compound; space group; case; theory; remark; result
orthorhombic Cu₃Sn(100) contact on orthorhombic FeSe₂(010); -; -; r2SCAN+rVV10 with HSE06 band edges; this method failed a lab check: a barrier's change between two metals on one substrate; "electron barrier 0.99 eV; hole barrier 0.57 eV"
SnGeO₄; Cmmm, No. 65; Sn-site Al, in the growth limit that most favours this defect; r2SCAN with HSE06 band edges; further charges may be stable; formation energy with Fermi level at valence band top (charge 0) 1.39 eV